Simulation summary

Sc2Pd5Sn [Pbam] by DFT-r2SCAN → electrons per atom (filled shells, Sn 5p) 3.0, band centre from the Fermi level (filled shells, Sn 5p) -3.90 eV
cesium lithium zinc hydride CsLiZn$_{2}$H$_{6}$ [C2/c] by DFT-HSE06 → theoretical band gap 4.6 eV
sodium lithium iridium hydride Na$_{2}$LiIrH$_{6}$ [P-3m1] by DFT-r2SCAN → electron density of states mass 1.3 m_e, effective density of conduction states at 300 K 3.8e+19 per cm³, distance to the next conduction band 1.35 eV, hole mass 13 m_e, hole density of states mass 27 m_e, effective density of valence states at 300 K 3.6e+21 per cm³
intermetallic CoNi$_{4}$Cu [P4/mmm] by DFT-r2SCAN (remark: metallic, and in good metals electrons carry most of the heat) → bulk over shear modulus 2.36, longitudinal sound speed 5.97 km/s, transverse sound speed 3.11 km/s, mean sound speed 3.48 km/s, Debye temperature 470 K, minimum lattice thermal conductivity 1.4 W/(m K)
Sc$_{7}$As$_{2}$Te$_{2}$ [Imm2] by DFT-r2SCAN → absorption of a small sphere in water (400 to 700 nm) 16 μm²/μm³, absorption of a small sphere in water (700 to 1350 nm) 9.2 μm²/μm³
Ca$_{2}$CrO$_{4}$Cl [Pbcm] by r2SCAN+U → bulk over shear modulus 1.64, longitudinal sound speed 6.03 km/s, transverse sound speed 3.50 km/s, mean sound speed 3.88 km/s, Debye temperature 467 K, minimum lattice thermal conductivity 1.2 W/(m K)
BiAsN [Cm] by r2SCAN+rVV10 → formation energy 0.1 eV/atom
MgZrRh [Pnma] by DFT-r2SCAN → mean interband ε2 from 800 to 2500 nm 32
yttrium indium sulfide Y$_{2}$InS [R-3m] by r2SCAN+rVV10 → formation energy -1.4 eV/atom
Na2[B(OH)4]Cl [P4/nmm] by DFT-r2SCAN → electrons per atom (filled shells, H 1s) 0.4, band centre from the valence band top (filled shells, H 1s) -5.65 eV, electrons per atom (filled shells, B 2p) 1.1, band centre from the valence band top (filled shells, B 2p) -4.97 eV, electrons per atom (filled shells, O 2p) 5.0, band centre from the valence band top (filled shells, O 2p) -2.88 eV
tantalum niobium oxide Ta$_{2}$NbO$_{6}$ [P4$_{2}$/mnm] by DFT-r2SCAN → formation energy -2.8 eV/atom
YPd5Al2 [I4/mmm] by DFT-r2SCAN → bulk modulus 148 GPa
strontium nickel copper antimonide Sr$_{2}$Ni$_{3}$CuSb$_{4}$ [P-4m2] by DFT-r2SCAN → wavelength (dip in reflectance) 550 nm, reflectance (dip in reflectance) 29 %
Pd4AgAu4 [I4/mmm] by DFT-r2SCAN → colour CIELAB (L*) 81, colour CIELAB (a*) 1, colour CIELAB (b*) 5, colour CIELAB (C*) 5
Ca2CuZn2Sb3 [P63/mmc] by r2SCAN+rVV10 → interband ε2 (0.5 eV) 0.33, interband ε2 (0.75 eV) 0.25, interband ε2 (1 eV) 0.25, interband ε2 (1.25 eV) 0.29, interband ε2 (1.5 eV) 1.6, interband ε2 (2 eV) 8.3
Ag3SbCl2F6 [C2/m] by DFT-r2SCAN → mean Bader basin volume (Ag) 22.0 Å³, mean Bader basin volume (Sb) 8.2 Å³, mean Bader basin volume (Cl) 28.4 Å³, mean Bader basin volume (F) 14.8 Å³